Simulation summary

crystal  symmetry  case  theory  remark  result
InGaS3  Cmc21  Mg on In's site  DD-RSH-CAM  -  transition level (-/+) above Ev 1.00 eV; transition level (-/+) below Ec 2.24 eV
InScTe₃  Cmc2₁  H interstitial (Hᵢ)  DD-RSH-CAM  -  transition level (-/+) above Ev 0.98 eV; transition level (-/+) below Ec 0.35 eV
GaBiCa₂O₆  P2₁/c  Tm replacing Ca (TmCa)  HSE06  further charges may be stable; 4f levels left out  donor level (0/+) above Ev 2.72 eV; donor level (0/+) below Ec 0.02 eV
LiCa₂C₃H  P4/mbm  B replacing C (BC), Wyckoff 2d, x = 0, y = 0.5, z = 0  r2SCAN with HSE06 band edges  further charges may be stable  acceptor level (-/0) above Ev 0.10 eV; acceptor level (-/0) below Ec 1.90 eV
β-Ga₂O₃  -  complex formed by Sn replacing Ga and N replacing O (SnGa–NO)  HSE06  -  double donor level (+/2+) above Ev 1.15 eV; double donor level (+/2+) below Ec 3.04 eV; donor level (0/+) above Ev 1.71 eV; donor level (0/+) below Ec 2.47 eV
strontium vanadate fluorapatite (V₃Sr₅O₁₂F)  -  La replacing Sr (La_Sr), crystallographic site 4f, x/a = 1/3, y/b = 2/3, z/c = 0.0  r2SCAN with HSE06 band edges  further charges may be stable  donor level (0/+) above Ev 4.68 eV; donor level (0/+) below Ec 0.98 eV
cubic Y₂O₃  Ia-3  complex formed by a vacancy on the O sublattice and N replacing O (VO–NO)  HSE06  -  transition level (2+/4+) above Ev 1.44 eV; transition level (2+/4+) below Ec 4.22 eV; double donor level (+/2+) above Ev 1.68 eV; double donor level (+/2+) below Ec 3.98 eV; donor level (0/+) above Ev 3.53 eV; donor level (0/+) below Ec 2.13 eV
HfS₂  Fd-3m  Li interstitial (Liᵢ)  r2SCAN with HSE06 band edges  Its formation energy is below zero at every Fermi level, so either the crystal takes up this defect in bulk, or a competing phase that would limit it isn't listed  donor level (0/+) above Ev 1.43 eV; donor level (0/+) below Ec 0.00 eV
ScY₃O₆  Ia-3  Zr replacing Y (ZrY)  DD-RSH-CAM  -  donor level (0/+) above Ev 6.04 eV; donor level (0/+) below Ec 0.68 eV; acceptor level (-/0) above Ev 6.15 eV; acceptor level (-/0) below Ec 0.58 eV
Ta₂Li₈O₉  P-1  vacancy on the O sublattice (VO), 2i Wyckoff site with reduced coordinates (0.42, 0.36, 0.06)  r2SCAN with HSE06 band edges  -  double donor level (+/2+) above Ev 3.70 eV; double donor level (+/2+) below Ec 1.86 eV; donor level (0/+) above Ev 4.47 eV; donor level (0/+) below Ec 1.10 eV; acceptor level (-/0) above Ev 5.37 eV; acceptor level (-/0) below Ec 0.20 eV
RuVAs  F-43m  S replacing As (S_As)  r2SCAN with HSE06 band edges  further charges may be stable  donor level (0/+) above Ev 1.16 eV; donor level (0/+) below Ec 0.01 eV
ZnBeSi2N4  I-4  N vacancy  r2SCAN with HSE06 band edges  further charges may be stable  transition level (+/3+) above Ev 0.67 eV; transition level (+/3+) below Ec 4.12 eV; donor level (0/+) above Ev 3.75 eV; donor level (0/+) below Ec 1.04 eV; acceptor level (-/0) above Ev 4.49 eV; acceptor level (-/0) below Ec 0.29 eV
GaInO₃  R-3  Mg replacing Ga (MgGa)  r2SCAN with HSE06 band edges  further charges may be stable  acceptor level (-/0) above Ev 0.97 eV; acceptor level (-/0) below Ec 2.44 eV
Cu₂SrO₂  I4₁/amd  N replacing O (NO)  HSE06  -  donor level (0/+) above Ev 0.24 eV; donor level (0/+) below Ec 2.95 eV; acceptor level (-/0) above Ev 1.14 eV; acceptor level (-/0) below Ec 2.05 eV
InAl3As4  P-43m  V on In's site  r2SCAN with HSE06 band edges  -  donor level (0/+) above Ev 0.02 eV; donor level (0/+) below Ec 2.16 eV; acceptor level (-/0) above Ev 1.70 eV; acceptor level (-/0) below Ec 0.48 eV
C₂₈H₂₀Br₂HgN₈O₂  P-1  F replacing O (FO)  DD-RSH-CAM  further charges may be stable  donor level (0/+) above Ev 1.42 eV; donor level (0/+) below Ec 2.20 eV
zinc-blende CdTe  F-43m  Cd vacancy  r2SCAN  -  transition level (2-/0) above Ev 0.23 eV
InBiBa₂Se₅  Cmc2₁  N replacing Se (NSe), Wyckoff site 4a, x = 0, y = 0.04, z = 0.63  HSE06  further charges may be stable  acceptor level (-/0) above Ev 0.38 eV; acceptor level (-/0) below Ec 1.40 eV
HfCa₂O₄  Pbam  Nb replacing Hf (NbHf)  DD-RSH-CAM  -  donor level (0/+) above Ev 4.44 eV; donor level (0/+) below Ec 2.55 eV; acceptor level (-/0) above Ev 5.69 eV; acceptor level (-/0) below Ec 1.31 eV
zincite (ZnO)  -  complex formed by S replacing O and N replacing O (SO–NO)  HSE06  N_O–S_O can rearrange into a lower defect  triple donor level (2+/3+) above Ev 0.42 eV; triple donor level (2+/3+) below Ec 2.11 eV; double donor level (+/2+) above Ev 0.58 eV; double donor level (+/2+) below Ec 1.95 eV; donor level (0/+) above Ev 0.95 eV; donor level (0/+) below Ec 1.58 eV
Hf₃GeO₈  P-43m  Ge-on-Hf antisite (GeHf)  DD-RSH-CAM  further charges may be stable  transition level (0/2+) above Ev 1.60 eV; transition level (0/2+) below Ec 5.60 eV; transition level (2-/0) above Ev 4.67 eV; transition level (2-/0) below Ec 2.53 eV
CuLiO  I4/mmm  Cu interstitial (Cuᵢ)  HSE06  -  donor level (0/+) above Ev 1.10 eV; donor level (0/+) below Ec 1.20 eV; acceptor level (-/0) above Ev 1.83 eV; acceptor level (-/0) below Ec 0.46 eV
argutite (GeO₂)  -  complex formed by a vacancy on the Ge sublattice and F replacing O (VGe–FO)  r2SCAN  the host may rearrange around F_O–v_Ge(0); F_O–v_Ge can rearrange into a lower defect  transition level (2-/0) above Ev 0.43 eV
monoclinic BiSrO₃  -  Cl replacing O (ClO), 4e (0.34, 0.04, 0.24)  r2SCAN with HSE06 band edges  further charges may be stable  transition level (-/+) above Ev 0.89 eV; transition level (-/+) below Ec 0.30 eV